Computed values

1. tetragonal Ga2V2Y (I4/mmm): AM05 density of states within about 0.2 eV of the Fermi level 0.968 states/eV per atom
2. hexagonal Al2Ti3Zr3Si (P-62m), lattice parameters set to Zr3Ti3Sn2Si values: DFT (LDA) density of states within about 0.2 eV of the Fermi level 1.231 states/eV per atom